First-principles data

r2SCAN predicts that W2CTa (space group R-3m) has a density of states N(E) averaged over approximately E_F ± 0.4 eV of 0.523 states/eV per atom. r2SCAN+D3(BJ) predicts that the rock-salt cesium chloride (001) surface (13.8 Å thick layer) has an ionization potential (IP) of 6.1 eV. In the lab, CsCl (Pm-3m) shows an ionisation energy of 7.71 eV (photoelectric threshold). HSEsol predicts that the Al2CS (11-20) surface (space group R3m) (5.1 Å thick layer) (remark: doubtful: the step to a band edge, which was taken from another method's bands, may not hold here) has an electron affinity of 4.2 eV. SevenNet-0 (machine-learned potential) gives In2GaAlO6 (space group Cm) a volume per atom of 12 Å3/atom.